Computed values

Task: estimate the r²SCAN result for KLiY₂O₄ [Cmcm].
Answer: electron effective mass 0.83 m0

Q: What does r²SCAN+rVV10 give for TlUCl₆ [C2/m]?
A: The electron effective mass is 7.10 m0.

Task: estimate the r²SCAN result for Sr₄Ru₂O₉ [P321].
Answer: electron effective mass 23.00 m0

Task: estimate the r²SCAN result for MgTi₂O₂(PO₄)₂ [Fdd2].
Answer: electron effective mass 8.10 m0